Calculated properties

Formula, Functional, Remark, Energy of mixing from Fe and Ni in the Fm-3m structure [meV/atom]
L12 Fe3Ni, EAM (force field), doubtful: the cell and its end members may not have kept one structure, -67.81
tetrataenite (FeNi), DFT (PBEsol), doubtful: the cell and its end members may not have kept one structure, -84.43
L12 FeNi3, DFT-LDA, doubtful: it includes the strain energy of another functional's geometry, -32.65